Simulation summary

With r2SCAN+SOC, we obtain for a neutral Ru vacancy (next to 6 Ru, 6 Ti and 2 Zn) in Ti5Ru6Zn in Immm (24-atom cell) a density of states within about 0.4 eV of the Fermi energy of 0.477 states/eV per atom.

With hybrid DFT (HSE06), we obtain for MoGeO4 in I41md a density of states within about 0.4 eV of the Fermi energy of 0.026 states/eV per atom, a DOS spin polarization near E_F of 100 % and a largest atomic spin magnetic moment of 1.280 μ_B.

Calculations on Mo6PtAg in Pm-3 with DFT-PBEsol yield a density of states within about 0.4 eV of the Fermi energy of 0.902 states/eV per atom.

Calculations on Nb-site Hf (Hf_{Nb}) in Nb2PdAl3 in P63/mmc (1 in every 12 substituted) with DFT (LDA) yield a density of states within about 0.4 eV of the Fermi energy of 0.510 states/eV per atom.

With DFT (r2SCAN), we obtain for Ba-site La (La_{Ba}) in Ba2Ag3Sn5 in C222 (1 in every 6 substituted) a density of states within about 0.4 eV of the Fermi energy of 0.368 states/eV per atom.

With vdW-DF-cx, we obtain for Nb3As2P in Imm2 a density of states within about 0.4 eV of the Fermi energy of 0.297 states/eV per atom.

With HISS, we obtain for Cu-site Ag (Ag_{Cu}) in Ca2CuN2 in I4/mmm (1 in every 9 substituted) a density of states within about 0.4 eV of the Fermi energy of 0.331 states/eV per atom.

With DFT-PBEsol, we obtain for the neutral In self-interstitial (In_{i}) in MgLa2InN in P4/mmm (periodic cell with 30 atoms) a density of states within about 0.4 eV of the Fermi energy of 0.479 states/eV per atom.